DFT results

According to r²SCAN on r²SCAN+rVV10 geometries, a surface Co atom (bonded to 9 Co, and to C of the adsorbate; level with the adsorbate-free surface's top heavy atom; one of 5 alike) beside reacted Pt(MeCp)Me3 (split into C7H10Pt (on Co) and 2 × CH3 (on Co)) on adsorbate-free Co (0001) facet (coverage 1.19 per nm²) (remark: other products may be lower) has a Bader charge of Co (ground state) of 0.14 e, a Bader charge of Co (with the core hole, counting its charge) of 0.01 e, a local spin moment of Co (ground state) of 1.83 μB, a local spin moment of Co (with the core hole) of 0.51 μB and a range of the initial-state Co 2p3/2 shifts over the like atoms (highest less lowest) of 0.08 eV.
According to one-shot HSE06 on r²SCAN+rVV10 orbitals and geometries, a free-standing (101) film of 4 cation layers cut from anatase (I41/amd) TiO2 (2×1 cell, with 2 HF taken up on each face per 39 Å² cell) (remark: not checked against measurements; sensitive to the arrangement of H; one-shot gaps come out too wide in this compound; the k-mesh can miss a band edge) has an electron affinity (mean of both faces) of 4.23 eV and a calculated band gap (counting any surface states) of 4.37 eV.
According to rev-vdW-DF2, the elementary step SiH3* → SiH2* + H* at the Ni/Si-terminated (111) surface of NiSi has a Si-H distance in the transition state (breaking bond) of 2.18 Å, a magnitude of the transition state's imaginary frequency (rigid slab) of 684 cm-1, a net Bader charge on the adsorbate in the transition state of 0.05 e and a zero-point correction to the forward barrier of -0.06 eV.
According to transition-state theory on r²SCAN+rVV10, tricarbonyl(1,3-cyclohexadiene)ruthenium adsorbed on bare (110) face of molybdenum (1.12 nm² cell, gas at 10 Pa) has a log10 of the equilibrium fractional coverage by the intact molecule, ignoring reactions (250 °C) of 0.0.